Simulation summary

We ran PBEsol on the (11-20) facet of ordered Zr0.5Ti0.5B2 in P6/mmm (7.7 Å thick layer) and found that its electron work function is 4.27 eV.